With r²SCAN, we obtain for Pt at the Σ3 (112)[1-10] symmetric tilt grain boundary in fcc Cu (one solute atom per 0.63 nm²) (remark: this method missed its lab check) a solute segregation energy to the lowest-energy site from a substitutional site in bulk Cu (negative if bound) of -0.14 eV.